HSE06 run on TaWCr4 in F-43m, neutral Ta vacancy, 24-atom cell, from the pure elements (remark: doubtful: it includes the strain energy of another functional's geometry) finished: defect formation energy = 4.0 eV
vdW-DF2 run on AuSbTe(110) surface in C2/c, monoclinic, film thickness 8.4 Å finished: EA = 4.5 eV